First-principles data

Formula & Space group & System & Theory & d(B–As) of the most stretched bond at tensile strain ε = 27.5% [Å] & d(B–As) of the most stretched bond at tensile strain ε = 30% [Å] & d(B–As) of the most stretched bond at tensile strain ε = 32.5% [Å] & d(B–As) of the most stretched bond at tensile strain ε = 35% [Å] & d(B–As) of the most stretched bond at tensile strain ε = 37.5% [Å] \\
\hline
BAs & F$\bar{4}$3m & under a constant hydrostatic pressure of 8 GPa, in tension along [100], other stresses relaxed, stress and strain counted from the hydrostatic state & r²SCAN & 2.210 & 2.228 & 2.243 & 2.258 & 2.267 \\